crystal & symmetry & case & functional & remark & result \\
\hline
Mg2Ir2Al & Immm & (010) surface, 5.6 Å film & DFT-PBEsol & - & E_surf 2.18 J/m^2 \\
WCrO4 & Cmmm & Mo incorporated on the W sublattice (Mo_W), 1 of 4 replaced & DFT-HSE06 & not the ground state; doubtful: the cells may differ in a second way, such as a distortion that only some of them made, so their differences needn't come from the stated change & average DOS within approximately ±0.4 eV of the Fermi level 0.008 states/eV per atom; total magnetic moment per cell 14 μB \\
(100) Zr3SnN surface & Cmcm & 3.4 Å slab & r²SCAN+rVV10 & - & average DOS within approximately ±0.2 eV of the Fermi level 0.687 states/eV per atom \\
Na2H4AlO4Cl & P4/nmm & neutral Cl interstitial (Cl_i), 48-atom supercell & DFT-PBEsol & - & total magnetic moment per cell 1 μB; maximum spin magnetic moment on a single atom 0.320 μB \\
(100) ordered In0.5Al0.5P0.5As0.5 surface & Pmn21 & 6.1 Å slab & DFT-r2SCAN & - & average distance from each atom to its closest neighbor 2.408 angstrom; distance between the top and bottom atomic planes of the slab 4.567 angstrom; shortest interatomic distance 2.308 angstrom \\
(100) ZrTiZnGa surface & I-4m2 & 6.2 Å slab & DFT-PBEsol & - & workfunction 3.87 eV \\
Ca3InGa & Cmcm & (001) surface, 7.9 Å film & DFT-r2SCAN & - & workfunction 3.22 eV \\
Mo2CrPtN & P4/mmm & neutral Cr on the Mo site (Cr_Mo), vs. pure elements, 30 atoms/cell & PET-OMat-S (machine-learned potential) & - & defect formation energy -0.10 eV \\
(100) Cu8Al3 surface & C2/m & 8.0 Å slab & r²SCAN+D3(BJ) & doubtful: it includes the strain energy of another functional's geometry & E_surf 2.37 J/m^2 \\
(010) Cu2GeS2Se surface & Imm2 & 11.2 Å slab & DFT-r2SCAN & - & IP 4.67 eV \\
(100) SrCo2GeP surface & I4mm & 5.7 Å slab & DFT-HSE06 & - & average DOS within approximately ±0.2 eV of the Fermi level 0.266 states/eV per atom \\
Al5NP4 & I-4 & neutral P on the Al site (P_Al) (next to 4 P), 30-atom supercell & GAM & - & total magnetic moment per cell 0.000 μB; maximum spin magnetic moment on a single atom 0.000 μB \\
Mg4Ac8Ni4O23N & P4mm & - & DFT-HSE06 & doubtful: the cell's symmetry or starting geometry may have kept it from a lower structure & computed ε(lowest unoccupied) − ε(highest occupied) 0.000 eV \\
ordered Sr0.75Ca0.25Al2 & Cm & neutral Sr vacancy (V_Sr) (next to 12 Al, 3 Ca and 1 Sr), 36-atom supercell & DFT-r2SCAN & - & average DOS within approximately ±0.4 eV of the Fermi level 0.469 states/eV per atom \\
MgPt2Al & P4/mmm & (110) surface, 10.2 Å film & optB88-vdW & doubtful: it includes the strain energy of another functional's geometry & E_surf 1.51 J/m^2 \\
ilmenite-type MgGeO3 & - & Ti incorporated on the Ge sublattice (Ti_Ge), 1 of 8 replaced & rSCAN & doubtful: it includes the strain energy of another functional's geometry & substitutional energy -4.14 eV \\